First-principles data

crystal  symmetry  method  mean distance between the rhenium site and the 6 closest atoms [Å]
Re4STe7  Cm  rev-vdW-DF2  2.699